With ωB97M-V/SMD//B3LYP-D4, we obtain for Si-O bond cleavage in Si(OH)₃-OB(OH)₂ (a borosilicate glass cluster model) by F⁻ in aqueous solution (3 further explicit waters, etchant at 1 mol/L, associative path) (remark: this method missed its lab check) a Gibbs energy barrier at 25 °C (largest rise from the reactants or any minimum reached first) of 45.3 kJ/mol, a log10 of the Eyring rate per bond in s⁻¹ (25 °C, 1 mol/L of etchant) of 4.9 and a log10 of the second-order Eyring rate constant per bond in L mol⁻¹ s⁻¹ (25 °C, dilute limit) of 4.9. Calculations on PCl3 adsorbed on a-Al₂O₃ slab with 7.2 surface OH per nm² (1.11 nm² cell) with r2SCAN+rVV10 (remark: not checked against measurements; includes a surface proton's move; one patch of a glass that a learned potential made; the slab has a lower form) yield a molecular adsorption energy (negative if bound) of -0.79 eV.